Computed values

glassy InGaZnO4, O atom (bonded to 1 In, 1 Ga and 1 Zn; to 2 Ga and 1 Zn without the defect; 3.05 Å from the defect) at an O vacancy holding one H (charge -1; as H on metal; the missing O was bonded to 1 In, 2 Ga and 1 Zn; nearest metals Ga at 1.8 Å, Ga at 2.1 Å, In at 2.3 Å, Zn at 2.4 Å and In at 3.7 Å) | HSE06 on r²SCAN geometries (remark: such values missed their lab check; a learned potential made the glass; metals trap two of the electrons, and in HSE06 such forms are almost never as stable as charge +1) | quadrupole coupling C_Q of ¹⁷O -4.98 MHz
amorphous In-Ga-Zn oxide (In:Ga:Zn = 5:1:3), O atom (bonded to 3 In and 1 Zn; 2.69 Å from the defect) at interstitial H (charge +1; as a hydroxyl; nearest metals Zn at 2.4 Å, In at 2.5 Å, In at 2.8 Å, In at 3.0 Å and In at 3.1 Å) | HSE06 on r²SCAN geometries (remark: such values missed their lab check; a learned potential made the glass) | quadrupole coupling C_Q of ¹⁷O 2.11 MHz
amorphous In-Ga-Zn-O (In:Ga:Zn = 2:1:1), O atom (bonded to 4 In; 2.95 Å from the defect) at interstitial H (charge +1; as a hydroxyl; nearest metals In at 2.7 Å, In at 2.7 Å, In at 2.8 Å, In at 3.2 Å and Ga at 3.4 Å) | HSE06 on r²SCAN geometries (remark: such values missed their lab check; a learned potential made the glass) | quadrupole coupling C_Q of ¹⁷O -1.78 MHz
amorphous In-Ga-Zn-O (In:Ga:Zn = 4:2:3), O atom (bonded to 3 In and 1 Ga at 1.84 to 2.39 Å), non-defective cell, melt-quench realization 1 | HSE06 on r²SCAN geometries (remark: such values missed their lab check; a learned potential made the glass) | quadrupole coupling C_Q of ¹⁷O -2.79 MHz
amorphous Ga-Zn oxide (Ga:Zn = 5:1), O atom (bonded to 3 Ga at 1.83 to 1.93 Å), defect-free, quenched sample 1 | r²SCAN with semicore states (remark: such values missed their lab check; a learned potential made the glass) | quadrupole coupling C_Q of ¹⁷O 6.94 MHz
a-InGaO (In:Ga = 1:2), O atom (bonded to 1 In and 2 Ga; 3.02 Å from the defect) at interstitial H (charge -1; as H on metal; nearest metals Ga at 1.5 Å, Ga at 2.2 Å, Ga at 2.8 Å, Ga at 3.1 Å and Ga at 3.7 Å) | LAK on r²SCAN geometries (remark: such values missed their lab check; a learned potential made the glass; usually not the lowest form at this charge; includes a lasting rearrangement of the glass) | quadrupole coupling C_Q of ¹⁷O 3.61 MHz
glassy Ga2O3, O atom (bonded to 3 Ga; 2.73 Å from the defect) at interstitial H (charge +1; as a hydroxyl; nearest metals Ga at 2.3 Å, Ga at 2.4 Å, Ga at 2.4 Å, Ga at 2.8 Å and Ga at 3.0 Å) | LAK on r²SCAN geometries (remark: such values missed their lab check; a learned potential made the glass) | quadrupole coupling C_Q of ¹⁷O -3.48 MHz
amorphous In-Ga-Zn oxide (In:Ga:Zn = 1:1:2), O atom (bonded to 1 In and 3 Zn at 1.92 to 2.19 Å), defect-free, quenched sample 3 | LAK on r²SCAN geometries (remark: such values missed their lab check; a learned potential made the glass) | quadrupole coupling C_Q of ¹⁷O 1.12 MHz
amorphous In-Zn oxide (In:Zn = 1:5), O atom (bonded to 4 Zn; to 5 Zn without the defect; 2.55 Å from the defect) at an O vacancy (charge +2; the missing O was bonded to 4 Zn; nearest metals Zn at 2.1 Å, Zn at 2.5 Å, Zn at 2.6 Å, Zn at 2.7 Å and Zn at 3.7 Å) | r²SCAN (remark: such values missed their lab check; a learned potential made the glass; includes a lasting rearrangement of the glass) | quadrupole coupling C_Q of ¹⁷O 4.01 MHz | field-gradient asymmetry η 0.33
amorphous In-Ga-Zn-O (In:Ga:Zn = 1:2:1), O atom (bonded to 1 In and 3 Ga at 1.87 to 2.60 Å), non-defective cell, melt-quench realization 2 | r²SCAN with semicore states (remark: such values missed their lab check; a learned potential made the glass) | quadrupole coupling C_Q of ¹⁷O 5.11 MHz
amorphous In-Ga-Zn-O (In:Ga:Zn = 2:3:1), O atom (bonded to 2 Ga and 1 Zn; to 3 Ga without the defect; 3.20 Å from the defect) at an O vacancy holding one H (charge -1; as H on metal; the missing O was bonded to 1 In, 2 Ga and 1 Zn; nearest metals Zn at 1.5 Å, Ga at 1.8 Å, Ga at 2.1 Å, Zn at 2.6 Å and In at 3.6 Å) | LAK on r²SCAN geometries (remark: such values missed their lab check; a learned potential made the glass; metals trap two of the electrons, and in HSE06 such forms are almost never as stable as charge +1; the sign means little, as η is near 1) | quadrupole coupling C_Q of ¹⁷O 4.34 MHz
amorphous In-Ga oxide (In:Ga = 1:1), O atom (bonded to 2 In and 1 Ga at 1.90 to 2.12 Å), defect-free, quenched sample 1 | r²SCAN (remark: such values missed their lab check; a learned potential made the glass) | quadrupole coupling C_Q of ¹⁷O 4.56 MHz | field-gradient asymmetry η 0.22
a-InZnO (In:Zn = 2:1), O atom (bonded to 4 In; 2.18 Å from the defect) at interstitial H (charge -1; as a hydroxyl; nearest metals Zn at 2.3 Å, Zn at 2.5 Å, In at 2.7 Å, In at 2.9 Å and In at 2.9 Å) | HSE06 on r²SCAN geometries (remark: such values missed their lab check; a learned potential made the glass; it may ionize in a larger cell; metals trap two of the electrons, and in HSE06 such forms are almost never as stable as charge +1; includes a lasting rearrangement of the glass) | quadrupole coupling C_Q of ¹⁷O 3.14 MHz
a-GaZnO (Ga:Zn = 1:2), O atom (neighbours Ga at 1.82 Å (which has 4 O), Ga at 1.89 Å (4 O), Zn at 1.93 Å (4 O); 3.48 Å from the defect) at interstitial H (charge -1; as H on metal; nearest metals Zn at 1.7 Å, Zn at 1.7 Å, Zn at 2.8 Å, Ga at 2.8 Å and Zn at 3.1 Å) | HSE06 on r²SCAN geometries (remark: such values missed their lab check; a learned potential made the glass; usually not the lowest form at this charge) | quadrupole coupling C_Q of ¹⁷O 6.18 MHz | field-gradient asymmetry η 0.31
amorphous In-Ga-Zn-O (In:Ga:Zn = 3:1:1), O atom (bonded to 3 In and 1 Ga at 1.89 to 2.20 Å), non-defective cell, melt-quench realization 1 | r²SCAN with semicore states (remark: such values missed their lab check; a learned potential made the glass) | quadrupole coupling C_Q of ¹⁷O -2.40 MHz
amorphous In-Ga-Zn-O (In:Ga:Zn = 3:2:1), O atom (bonded to 3 In; 1.79 Å from the defect) at interstitial H (charge +1; as a hydroxyl; nearest metals In at 2.5 Å, In at 2.7 Å, In at 2.7 Å, In at 2.9 Å and Ga at 2.9 Å) | HSE06 on r²SCAN geometries (remark: such values missed their lab check; a learned potential made the glass) | quadrupole coupling C_Q of ¹⁷O 5.03 MHz
amorphous In-Ga-Zn-O (In:Ga:Zn = 10:1:1), O atom (bonded to 2 In and 2 Ga; 2.66 Å from the defect) at interstitial H (charge -1; as a hydroxyl; nearest metals In at 2.6 Å, Ga at 2.6 Å, Ga at 2.8 Å, In at 2.8 Å and In at 3.1 Å) | LAK on r²SCAN geometries (remark: such values missed their lab check; a learned potential made the glass; it may ionize in a larger cell; metals trap two of the electrons, and in HSE06 such forms are almost never as stable as charge +1; includes a lasting rearrangement of the glass) | quadrupole coupling C_Q of ¹⁷O -1.41 MHz
glassy In2O3, O atom (bonded to 3 In; 2.46 Å from the defect) at interstitial H (charge +1; as a hydroxyl; nearest metals In at 2.6 Å, In at 2.6 Å, In at 2.7 Å, In at 3.1 Å and In at 3.3 Å) | r²SCAN (remark: such values missed their lab check; a learned potential made the glass) | quadrupole coupling C_Q of ¹⁷O 4.70 MHz | field-gradient asymmetry η 0.65
amorphous In-Ga-Zn-O (In:Ga:Zn = 2:2:1), O atom (bonded to 2 In and 2 Ga at 1.91 to 2.26 Å), non-defective cell, melt-quench realization 3 | r²SCAN (remark: such values missed their lab check; a learned potential made the glass) | quadrupole coupling C_Q of ¹⁷O -2.41 MHz | field-gradient asymmetry η 0.26
amorphous In-Ga-Zn-O (In:Ga:Zn = 3:1:2), O atom (bonded to 1 In, 1 Ga and 1 Zn; 3.71 Å from the defect) at interstitial H (charge +1; as a hydroxyl; nearest metals Zn at 2.5 Å, In at 2.7 Å, Ga at 2.8 Å, Ga at 3.0 Å and In at 3.1 Å) | LAK on r²SCAN geometries (remark: such values missed their lab check; a learned potential made the glass; the structure isn't a minimum in HSE06) | quadrupole coupling C_Q of ¹⁷O 5.09 MHz
a-InGaO (In:Ga = 1:5), O atom (bonded to 2 In and 2 Ga at 1.90 to 2.54 Å), non-defective cell, melt-quench realization 1 | LAK on r²SCAN geometries (remark: such values missed their lab check; a learned potential made the glass) | quadrupole coupling C_Q of ¹⁷O 3.88 MHz
amorphous In-Ga-Zn-O (In:Ga:Zn = 1:3:2), O atom (of a hydroxyl; neighbours Ga at 1.86 Å (which has 4 O), Ga at 1.87 Å (4 O); H at 1.046 Å; 1.05 Å from the defect) at interstitial H (charge -1; as a hydroxyl; nearest metals Ga at 2.4 Å, Ga at 2.4 Å, In at 2.6 Å, In at 2.6 Å and Ga at 3.0 Å) | r²SCAN (remark: such values missed their lab check; a learned potential made the glass; it may ionize in a larger cell; metals trap two of the electrons, and in HSE06 such forms are almost never as stable as charge +1) | quadrupole coupling C_Q of ¹⁷O 5.43 MHz | field-gradient asymmetry η 0.08
amorphous In-Ga-Zn-O (In:Ga:Zn = 2:1:2), O atom (bonded to 1 In, 1 Ga and 2 Zn; to 1 Ga and 2 Zn without the defect; 2.80 Å from the defect) at interstitial H (charge -1; as a hydroxyl; nearest metals Zn at 2.4 Å, In at 2.5 Å, Zn at 2.7 Å, Zn at 2.7 Å and In at 2.9 Å) | LAK on r²SCAN geometries (remark: such values missed their lab check; a learned potential made the glass; metals trap two of the electrons, and in HSE06 such forms are almost never as stable as charge +1; includes a lasting rearrangement of the glass; the sign means little, as η is near 1) | quadrupole coupling C_Q of ¹⁷O -2.69 MHz
amorphous In-Ga oxide (In:Ga = 3:1), O atom (bonded to 3 In; 2.79 Å from the defect) at an O vacancy holding two H (charge +2; as one H on metal and a hydroxyl; the missing O was bonded to 2 In and 2 Ga; nearest metals Ga at 2.0 Å, In at 2.2 Å, Ga at 2.2 Å, In at 2.7 Å and Ga at 3.4 Å) | LAK on r²SCAN geometries (remark: such values missed their lab check; a learned potential made the glass) | quadrupole coupling C_Q of ¹⁷O 4.85 MHz